Simulation summary

Compound  Space group  Method  Remark  Magnetic moment per atom [Bohr magnetons per atom]
Mg2CdAs2 (magnesium cadmium arsenide)  P-3m1, #164  hybrid DFT (HSE06)  -  0.0
Cs2TlYCl6  Fm-3m  r2SCAN+rVV10  -  0.0
YPtBi  F-43m  rev-vdW-DF2  -  0.0
NaLiNb2O6  P-31c  DFT (r2SCAN)  -  0.0
Li2CrO2F  P63/mmc  r2SCAN+U  -  0.0
NdRh2BeB (neodymium rhodium beryllium boride)  F222, #22  DFT (r2SCAN)  4f moments left out  0.0
Chevrel-phase LaMo6Se8  -  r2SCAN+rVV10  -  0.0
La4NiN4  I4/mmm  DFT (r2SCAN)  -  0.0
ZnAl2S4 (zinc aluminum sulfide)  Fd-3m, #227  DFT (r2SCAN)  -  0.0
Hf3Ni3Ga intermetallic  Cmcm, #63  r2SCAN+rVV10  -  0.0
Cs2Ti3O7 (cesium titanium oxide)  C2/c, #15  r2SCAN+rVV10  -  0.0
Zr3Te2 (zirconium telluride)  I4/mmm, #139  DFT (r2SCAN)  -  0.0